Simulation summary

Q: What does r²SCAN + T-matrix and Boltzmann transport give for Cu in an interstitial position in 3C-SiC (q = +1, defect density 1×10²⁰ cm⁻³, RTA at 300 K, without phonon-carrier scattering) (remark: this method missed its lab check on dopants that give free carriers; the defect's scattering is probably a little low; may not be converged in the phonon mesh)?
A: The frequency below which phonons carry 50% of the heat is 2.3 THz and the phonon MFP Λ at κ_cum/κL = 50% is 1400 nm.

Task: estimate the CCSD(T)//ωB97X-D3(BJ) result for dissociative electron attachment to gas-phase RhCl2(OH) producing RhCl2⁻ and OH (remark: not checked against measurements; some of this molecule's thresholds have a large triples correction; a ground state's spin is unsure).
Answer: thermodynamic threshold (T = 0 K) -1.08 eV

Q: What does r²SCAN+rVV10 on r²SCAN geometries give for the recoil ejection of O from the surface of α-quartz SiO2(0001) with 9.7 geminal silanols per nm² (kick along the outward normal to the O atom, which has 2 O-Si bonds to the surface and lies 1.51 Å below the highest atom, 1.44 nm² cell at 0 K) (remark: not checked against measurements)?
A: The unrelaxed binding energy of O (cost of removal as a neutral atom, all atoms fixed) is 9.65 eV.

Q: What does r²SCAN ΔSCF on r²SCAN+rVV10 geometries give for a C atom (bonded to H and 2 C; one of 3 alike) of intact adsorbed pyridine on F-terminated amorphous HfO2 (6.7 F nm⁻²) (at a coverage of 0.84/nm²) (remark: its lab check passed, but had no case like this; one small patch, and a learned potential made the glass; the surface is metastable, as it has a lower form)?
A: The C 1s XPS binding energy referred to the vacuum level of the surface before adsorption and calibrated to a single measured peak is 290.90 eV.

Q: What does DFT-PBEsol give for TiO2 in its rutile form ((110) film at -1% biaxial strain, space group Imma, the ideal rutile cell's axes a ≤ b) (remark: not checked against measurements)?
A: The unit-cell edge length a is 4.585 angstrom, the lattice parameter b is 4.585 angstrom, the length of lattice vector c is 2.910 angstrom, the volume per f.u. is 30.58 Å³ and the maximum deviation of the cell angles from 90° is 0.9 °.

Task: estimate the rev-vdW-DF2 result for gaseous ZnCl2 in the saturated vapor over solid ZnCl2 (2-formula-unit primitive cell of the layered P42/nmc crystal) (remark: this method missed its lab check on differences between like compounds; melting and decomposition are ignored; this functional's sublimation energies depend on the pseudopotentials).
Answer: mole fraction at T(P_vap = 1 Torr) 1

Q: What does HSE06 on r²SCAN geometries give for a Ga atom (bonded to 4 O; to 5 O without the defect; 2.34 Å from the defect) at an O vacancy (charge 0; the missing O was bonded to 1 In, 2 Ga and 1 Zn; nearest metals In at 1.2 Å, Ga at 1.7 Å, Ga at 2.3 Å, Zn at 2.6 Å and In at 3.6 Å) in a-InGaZnO4 cooled at a rate of 270 × 10¹² K/s (remark: such values missed their lab check; a learned potential made the glass)?
A: The ⁷¹Ga QCC (C_Q) is 23.1 MHz.

Task: estimate the r²SCAN+rVV10//rev-vdW-DF2 result for the formation of Ti* and I* from TiI* on the Si-terminated (021) plane of C49-type TiSi2 (axis convention a < c < b) (remark: this method puts whole depositions too far uphill).
Answer: ΔEr (each adsorbed species calculated separately) 0.49 eV

Q: What does rev-vdW-DF2 give for a 5-layer stack of WS2 in AbA BcB CaC AbA CaC stacking (anion positions in capital letters, lowest atomic plane first) (remark: not checked against measurements)?
A: The difference in mean electrostatic potential at the atomic sites (layer 2 minus layer 1, counted from the bottom) is -52.3 mV, the difference in mean electrostatic potential at the atomic sites (layer 3 minus layer 2, counted from the bottom) is -61.1 mV, the difference in mean electrostatic potential at the atomic sites (layer 4 minus layer 3, counted from the bottom) is -60.4 mV and the difference in mean electrostatic potential at the atomic sites (layer 5 minus layer 4, counted from the bottom) is 51.4 mV.

Task: estimate the DFT-r2SCAN result for interstitial H (charge 0; with a neutral H atom or a hole on O) in a-In–Ga–Zn–O with cation ratio In:Ga:Zn = 1:1:2 (remark: not checked against measurements; a learned potential made the glass; such forms are almost never the stable ones; some sites aren't minima in HSE06; most sites ionize in HSE06).
Answer: mean overall electron spin resonance rms line width due to In, Ga and H hyperfine structure across 10 sites 17.3 mT, rms width of the whole ESR spectrum from In, Ga and H hyperfine splittings (smallest of 10 sites) 11.7 mT, SD of the complete ESR hyperfine pattern from In, Ga and H (maximum of 10 sites) 23.6 mT and 1σ spread among 10 sites in the standard deviation of the whole electron spin resonance pattern due to indium, gallium and hydrogen hyperfine splittings 3.8 mT

Q: What does r²SCAN+rVV10 give for an unsupported w-ZnO(10-10) film (P6_3mc, 6 cation layers) (2×1 cell, with 1 × (O replaced by 2 Cl) on each face per 34 Å² cell) (remark: not checked against measurements)?
A: The expansion (+) or contraction (−) of the 1–2 cation layer spacing relative to bulk (numbering starts at the outermost layer, both faces averaged) is 1.3 %, the expansion (+) or contraction (−) of the 2–3 cation layer spacing relative to bulk (numbering starts at the outermost layer, both faces averaged) is 0.1 % and the expansion (+) or contraction (−) of the 3–4 cation layer spacing relative to bulk (numbering starts at the outermost layer, both faces averaged) is 0.1 %.

Q: What does DFT-r2SCAN give for a Si dangling bond (backed by three Si, a centre of the Pb family) near the interface of Si4O5N2 on Si(001) (0.9 Å into the Si from interface 1, total charge +1, reaction: Si-H → bare Si + H in a nearby bond) (remark: one path at one site in one model; the products have a lower arrangement; the same calculation in HSE06 missed its lab check)?
A: The activation energy for the reverse reaction, Ea,r is 0.42 eV.

Q: What does rev-vdW-DF2 on r²SCAN+rVV10 geometries give for the reaction Si-CH3 + HBr → Si-Br + CH4 of one molecule with one Si-CH3 bond in hydrogenated a-SiCN containing 39 atom % H (Si36N22C28H54 supercell) (for one 1.88 Å Si–C bond selected for low transition-state energy, attacked Si coordinated by 1 N and 3 C, leaving C by 3 H and 1 Si, at 106°, 112° and 116° to the breaking bond) (remark: the same calculation in r2SCAN+rVV10 missed its lab check on reaction energies; the glass is a bond-switching model)?
A: The reaction energy ΔE (from the isolated molecule and bare glass, byproduct released as gas, negative if favorable) is -1.11 eV.

Q: What does rev-vdW-DF2 give for an ordered monolayer of the phosphonic acid C8H19O3P (R-PO(OH)2 → RPO3H* + ½ H2, R = octyl) on bare Cu(100) (remark: this kind of calculation missed its lab check; at one density or more, a proton has passed between the heads, so the equation gives their average form)?
A: The packing density with the lowest energy per molecule among 3.94, 4.51 and 5.26 is 4.51 molecules/nm².

Task: estimate the HSE06 on r²SCAN geometries result for an O atom (bonded to 3 Ga at 1.79 to 1.91 Å) in non-crystalline Ga-Zn oxide of metal composition Ga:Zn = 5:1 (pristine, quenched model 2) (remark: such values missed their lab check; a learned potential made the glass).
Answer: C_Q (e²qQ/h) of ¹⁷O 5.34 MHz

Task: estimate the HSE06+rVV10 on r²SCAN+rVV10 geometries result for 1H-WS2 monolayer, free-standing, with one top-side S point vacancy and one V atom (remark: not checked against measurements; from below, a trap on the path costs more to leave).
Answer: through-sheet diffusion barrier from above, starting at the landing site 4.69 eV and activation energy for passing through the sheet from below, starting from the landing site 3.03 eV

Task: estimate the HSE06 ΔSCF result for an added F atom (bonded to 1 Si at 1.61 Å; 0.7 Å into the amorphous SiO2 from the interface) at a Si dangling bond (backed by three Si) with added F (charge 0; at the interface) in a stack of SiO2 on Si(001) (remark: atoms' shifts narrowly missed their lab check; one small model of the interface).
Answer: F 1s binding energy relative to the Si valence band maximum, calibrated to one experimental peak 684.95 eV

Task: estimate the DFT-r2SCAN result for Ag at the coincidence interface of Cu(111) with Ta-terminated trigonal Ta2N(0001) (substituting on the most open Cu site, one solute atom per 0.72 nm², matched at 13:9 surface cells, rotated by 13.9°, Ta2N strained by -1.2% and -1.2%) (remark: not checked against measurements; an idealized interface, with no sites tried inside the Ta2N).
Answer: E_seg relative to a substitutional site in bulk Cu (negative if bound) 0.16 eV

Q: What does ωB97X-D3(BJ) give for the gas-phase ligand exchange IrCp(CO)2 + AlH3 → IrH(CO)2 + AlH2Cp?
A: The d(Ir-C) for the reacting bond of reactant 1 is 2.24 angstrom, the Mayer bond order of the reacting Ir-C bond in the first reactant is 1.81, the Hirshfeld atomic charge on iridium in reactant 1 is 0.04 e, the internuclear distance of the reacting Al–H bond in the second reactant is 1.59 angstrom, the Mayer bond index for the Al-H bond that reacts in the second reactant is 0.95 and the Al Hirshfeld charge (reactant 2) is 0.49 e.

Task: estimate the r²SCAN-D4//ωB97X-D3(BJ) result for the gas-phase dissociative ionization e⁻ + InMe(iBu) → In(iBu) + CH3⁺ + 2 e⁻ (remark: not checked against measurements).
Answer: thermodynamic threshold (T = 0 K) 11.28 eV

Task: estimate the DFT-r2SCAN result for an O atom (bonded to 3 Zn; 2.68 Å from the defect) at an O vacancy (charge +2; the missing O was bonded to 1 Ga and 2 Zn; nearest metals Zn at 2.3 Å, Zn at 2.6 Å, Zn at 2.7 Å, Zn at 2.7 Å and Ga at 3.1 Å) in non-crystalline Ga-Zn oxide of metal composition Ga:Zn = 1:5 (remark: such values missed their lab check; a learned potential made the glass; includes a lasting rearrangement of the glass).
Answer: C_Q (e²qQ/h) of ¹⁷O 4.14 MHz and quadrupolar asymmetry 0.54

Q: What does one-shot HSE06 on r²SCAN+rVV10 orbitals and geometries give for a vacuum-separated ZrO2 (101) slab containing 6 cation planes and constructed from the tetragonal structure (space group P42/nmc) (indexed on a 3.6 × 3.6 × 5.2 Å cell, 1×2 cell, bare, doped with 2 Y for Zr and 1 O vacancy per 91 Å² cell, dopants in the outermost cation layer) (remark: not checked against measurements; the k-mesh can miss a band edge)?
A: The IP (surface near the dopants) is 7.66 eV, the ionization energy at the surface far from the dopants is 8.05 eV, the EEA at the dopant-side face is 1.96 eV, the depth of the conduction band minimum below the vacuum level of the far face is 2.36 eV and the calculated energy band gap (counting any surface states) is 5.7 eV.

Q: What does r²SCAN+rVV10//rev-vdW-DF2 give for Sc(Me-amd)3 adsorbed on Al/Sc-terminated Al3Sc(111) (Me-amd: N,N'-dimethylacetamidinate) (remark: the same calculation in rev-vdW-DF2 missed its lab check on binding energies)?
A: The adsorption free energy in the harmonic approximation at 200 °C and 10 Pa is -0.82 eV, the adsorption free energy in the harmonic approximation at 300 °C and 10 Pa is -0.44 eV and the adsorption free energy in the harmonic approximation at 400 °C and 10 Pa is -0.05 eV.

Q: What does LAK with a full core hole on r²SCAN geometries give for an O atom (neighbours Zn at 1.92 Å (which has 4 O), Zn at 2.00 Å (4 O), Zn at 2.01 Å (4 O), Zn at 2.05 Å (4 O); 2.42 Å from the defect) at an O vacancy (charge +2; the missing O was bonded to 1 Ga and 3 Zn; nearest metals Zn at 2.2 Å, Zn at 2.4 Å, Ga at 2.4 Å, Zn at 2.6 Å and Ga at 3.1 Å) in a-In–Ga–Zn–O with cation ratio In:Ga:Zn = 1:1:4 (broadening = 1 eV, energy calibrated to expt. ZnO peak) (remark: such values missed their lab check; a learned potential made the glass)?
A: The O K-edge absorption onset at a cross section of 0.25 Mb is 532.09 eV, the centre of gravity of the oxygen K-edge X-ray absorption spectrum over 528–548 eV is 538.43 eV, the O K-edge XAS peak position (1st of 3 peaks) is 533.9 eV, the O K-edge photoabsorption peak location (no. 2 of 3) is 538.7 eV and the oxygen K-edge NEXAFS peak position (3rd peak out of 3) is 545.6 eV.

Q: What does CCSD(T) with measured sublimation enthalpies give for the reaction Ru(C2H5)Cp(CO)2(g) + 2 HCHO(g) → Ru(s) + 7/2 C2H2(g) + 4 CO(g) + 7/2 H2(g)?
A: The ΔH_298K for the reaction is 8.29 eV.

Task: estimate the CCSD(T)//ωB97X-D3(BJ) result for the gas-phase dissociative ionization e⁻ + Hdmpd → CH3C(CH)CH3⁺ (rearranged) + CH3CCH2 + 2 e⁻ (parent molecule: 2,4-dimethyl-1,3-pentadiene).
Answer: thermodynamic threshold (T = 0 K) 11.91 eV

Task: estimate the r²SCAN+rVV10 result for one H2 molecule in organosilicate glass (SiCOH) with CH2 as a quarter of its bridges (modelled as Si32C16O48H32) (at one cell's bottleneck, in a ring of 8 Si, 2 C and 6 O atoms, centred 1.54 Å from the nearest atom of the undisturbed glass, closest contact H to H 2.17 Å, at the transition state) (remark: the glass is a bond-switching model; the top is approximate, as no saddle converged).
Answer: highest harmonic normal-mode frequency of the gas species with the glass network fixed 4430 cm-1, 2nd highest harmonic frequency from the guest-only partial Hessian 560 cm-1, guest harm. vib. freq. (3rd highest, glass fixed) 330 cm-1, rigid-host harmonic frequency ω of guest mode 4 (in descending order of frequency) 300 cm-1 and rigid-host harmonic frequency ω of guest mode 5 (in descending order of frequency) 190 cm-1

Task: estimate the RPBE//rev-vdW-DF2 result for the reaction cyclo[CH(SiCl)CHCHCHCH]* → (Cp)* + SiCl* on Si-terminated Mo3Si(110) (remark: not checked against measurements).
Answer: ΔEr (each adsorbed species calculated separately) -0.23 eV

Q: What does PBEsol on HSE06 geometries give for N on O's site in α-Al2O3 in R-3c (charge +2, spin 1/2, about C1 symmetry, nucleus: Al with 5 O at 1.83 to 1.96 Å and 1 N at 2.11 Å, 2.11 Å from the atom with the most spin) (remark: the isotropic part lacks core polarization)?
A: The ²⁷Al Fermi contact coupling A_iso is -12.0 MHz and the ²⁷Al dipolar hyperfine coupling b (A∥ = a_iso + 2b) is 2.10 MHz.

Task: estimate the DFT-HSE06 result for an O vacancy with added H near the interface of amorphous SiO2 on amorphous InGaZnO4 (6.4 Å into the amorphous InGaZnO4 from interface 1) (remark: one site in one model; a nearby site is lower; a lower state of another sort isn't counted; a lower structure may be missing; the passivant doesn't stay bonded at the defect; includes a wider rearrangement of the stack; an unsure charge correction; not checked against measurements).
Answer: H binding energy relative to interstitial H 6.0 Å into a-InGaZnO4, positive if bound, EF at the VBM of a-InGaZnO4 0.81 eV and Eb(H) referenced to H interstitial 6.0 Å inside a-InGaZnO4, bound > 0, EF = EC of a-InGaZnO4 0.81 eV

Task: estimate the r²SCAN+rVV10 result for a tetragonal PbZr0.5Ti0.5O3(001) thin film (space group P4mm) with silver (001) top and bottom electrodes shorted together (17 cation planes thick, ending in (Zr,Ti)O2, ordered alloy, fcc Ag strained to fit the film, abrupt single-domain model, planes counted from the interface that the polarization points away from) (remark: not checked against measurements).
Answer: avg. cation Bader charge, cation plane no. 1 2.40 e, avg. cation Bader charge, cation plane no. 2 1.41 e, avg. cation Bader charge, cation plane no. 3 2.46 e, avg. cation Bader charge, cation plane no. 4 1.40 e, avg. cation Bader charge, cation plane no. 5 2.46 e and avg. cation Bader charge, cation plane no. 6 1.40 e

Task: estimate the ωB97M-V/SMD//B3LYP-D4 result for the first transition state in the aqueous cleavage of the Si-C bond of Si(OH)3-CH2SiH3 (a cluster model of SiC or SiCO) by acid hydrolysis with H3O⁺ (2 further explicit waters, etchant at 1 mol/L, dissociative path; at this point: H transfer).
Answer: WBI(Si–C_leaving) 0.54, intrinsic atomic orbital (IAO) charge on the Si center 1.91 e and partial charge on the leaving carbon from intrinsic atomic orbital analysis -1.14 e